Crystal	Space group	System	Theory	Net moment [μB/atom]	observed
GeCrTe3	-	sheet, +4% biaxial strain in its plane	r²SCAN	0.60	-
Cu3Au-type Ni3Mn	-	-	WC	1.16	saturation moment per atom 1.1 μB (Cu3Au type, 0 K, ordered)
tantalum rhenium sulfide (TaReS4)	P-6m2, #187	-	PBEsol	0.00	-
CrNbCSi	R3m, #160	-	PBE	0.42	-
PdNi9Al2	P4/mmm	-	PBE	0.20	-
Y3NiGe2	Pnma	-	PBE	0.00	-
CdCl2-type nickel chloride	R-3m, #166	-1.5% (0001) biaxial strain	LDA	0.67	-
sodium lanthanum ruthenium oxide (NaLaRu2O6)	P4/mmm, #123	-	PBEsol	0.06	-
titanium zirconium chromium nitride (TiZrCrN3)	I4mm, #107	-	AM05	0.39	-
tungsten vanadium selenide (WVSe4)	P-6m2, #187	-	LDA	0.10	-
Sr2CoWO6	Fm-3m	-	LDA	0.30	-
FeNbS4	P-6m2	spins ferromagnetic	LDA (VWN)	0.22	-